{"compound": "KGeH3", "space_group": "R3m", "method": "r2SCAN meta-GGA", "density [g/cm³]": 2.04, "energy above competing phases [meV/atom]": 28, "cohesive energy [eV/atom]": 2.50}
{"compound": "Mn16O31", "space_group": "Cm", "method": "r2SCAN+U", "remark": "the magnetic order is undecided", "net magnetic moment [μB/atom]": 0.94}